Compound, Symmetry, Theory, Result
triclinic K₂InTiBr₆, P1̄, r2SCAN+U+rVV10, total magnetic moment per atom 0.00 μB/atom
orthorhombic Sr₂Au₂Pb, Cmmm, r2SCAN, Sr 4d partial density of states at the Fermi level per eV per Sr atom 0.39; Au 5d partial density of states at the Fermi level per eV per Au atom 0.053; Pb 6s partial density of states at the Fermi level per eV per Pb atom 0.032; Pb 6p partial density of states at the Fermi level per eV per Pb atom 0.91
rhombohedral Y₈AuSe₄S₃, R3̄m, r2SCAN, CIE 1976 lightness 71; a* (CIELAB colour) 2; CIELAB b* 11; C* value in CIELAB color space 12
Ti₂ZnN MAX phase, -, r2SCAN, Ti 3d partial density of states at the Fermi level per eV per Ti atom 0.78; Zn 3d partial density of states at the Fermi level per eV per Zn atom 0.019; N 2p partial density of states at the Fermi level per eV per N atom 0.045
orthorhombic YbCoGe₂, Cmcm, r2SCAN, imaginary part of the interband dielectric function at 3 eV 11; imaginary part of the interband dielectric function at 5 eV 9.4
BaGd2CuO5, Pnma, r2SCAN, E_f -2.91 eV/atom
tetragonal Y₅AgGa₄, P4/mmm, r2SCAN, shortest Y–Ga distance 3.08 Å; shortest Y–Ag distance 3.14 Å
Ac3Nb2N5S2, I4/mmm, r2SCAN, magnitude of CQ(S) 4.77 MHz; max. NQR freq. (S) 2.39 MHz